DFT results

## Fe2Pd8Ag, (100) film, about 13 Å thick (on the ordered crystal's own axes), with Ru for the outermost Fe
r2SCAN meta-GGA results
magnetic moment: 0.80 μB/atom

## Sr2CuP2O8 [C2/m], (001) surface, 18.8 Å film
optB88-vdW results
remark: not the ground state
magnetic moment: 0.08 μB/atom

## MnP-type FeAs (0 0 1), slab thickness = 8.9 Å
GGA-PBEsol results
remark: not the ground state; doubtful
magnetic moment: 0.35 μB/atom

## Hf3VSe6Te2 [Pm, No. 6]
r2SCAN meta-GGA results
magnetic moment: 0.11 μB/atom